Ba1 Ca2 P2 (space group P-3m1, no. 164), 600 K by r2SCAN+rVV10 → frequency at which the normalised accumulated lattice thermal conductivity reaches 50% 47 cm^-1, frequency at which the normalised accumulated lattice thermal conductivity reaches 90% 188 cm^-1
ordered Ge0.4375Si0.5625 (space group Pm, no. 6), 300 K by r²SCAN → frequency at which the normalised accumulated lattice thermal conductivity reaches 50% 51 cm^-1, frequency at which the normalised accumulated lattice thermal conductivity reaches 90% 109 cm^-1
Li2MnSnS4 (space group Pna21), at 300 K by r²SCAN → frequency at which the normalised accumulated lattice thermal conductivity reaches 50% 40 cm^-1, frequency at which the normalised accumulated lattice thermal conductivity reaches 90% 84 cm^-1
Mo1 Ru3 (space group P-6m2, no. 187), 300 K by r²SCAN → frequency at which the normalised accumulated lattice thermal conductivity reaches 50% 140 cm^-1, frequency at which the normalised accumulated lattice thermal conductivity reaches 90% 192 cm^-1